Calculations on Gd2UO6 (#71) with HSE yield a calculated Eg (direct) of 3.12 eV and a calculated energy gap including spin-orbit interaction of 2.94 eV.

With HSE, we obtain for PdIBr (#14) a calculated Eg (direct) of 1.61 eV, a calculated energy gap including spin-orbit interaction of 1.56 eV and a calculated spin-orbit-corrected direct band-gap energy of 1.56 eV.

Calculations on RbCuF3 (#127) with r²SCAN yield a calculated Eg (direct) of 1.63 eV.

Calculations on C10H18CdN4O8 (#12) with r2SCAN+rVV10 yield a calculated Eg (direct) of 4.63 eV.

Calculations on Rb3Bi3SnS8 (#166) with HSE yield a calculated Eg (direct) of 2.47 eV, a calculated energy gap including spin-orbit interaction of 1.73 eV and a calculated spin-orbit-corrected direct band-gap energy of 2.25 eV.

Calculations on SrZrF6 (#67) with HSE yield a calculated Eg (direct) of 8.72 eV and a calculated energy gap including spin-orbit interaction of 8.71 eV.

With HSE, we obtain for RbK2PuBr6 (P21/c) a calculated Eg (direct) of 3.62 eV.

Calculations on LiMg2OsH7 (#194) with HSE yield a calculated Eg (direct) of 4.58 eV, a calculated energy gap including spin-orbit interaction of 4.44 eV and a calculated spin-orbit-corrected direct band-gap energy of 4.44 eV.

With HSE, we obtain for TlCoPaSe3 (#63) a calculated Eg (direct) of 1.25 eV.

With HSE, we obtain for PuH2Cl8 (P-1) a calculated Eg (direct) of 1.59 eV.

Calculations on NaPuO2(CO3) (P63/mmc) with HSE yield a calculated Eg (direct) of 4.59 eV.

With HSE, we obtain for Li3Pa3ZrSe8 (R-3m) a calculated Eg (direct) of 0.17 eV.

With r²SCAN, we obtain for RbFeTiS3 (#63) a calculated Eg (direct) of 0.17 eV.

With HSE, we obtain for Ba3V(BO3)3 (R-3) a calculated Eg (direct) of 3.17 eV.

With HSE, we obtain for La3FeInS7 (P63) a calculated Eg (direct) of 2.93 eV.

Calculations on RbIn(SeO4)2 (#148) with HSE yield a calculated Eg (direct) of 5.14 eV and a calculated energy gap including spin-orbit interaction of 4.99 eV.